r2SCAN gives a neutral native Hg interstitial in CdHgZn3Te5 (space group P1) (simulation box of 30 atoms) a maximum host-atom displacement Δr_max of 0.723 angstrom.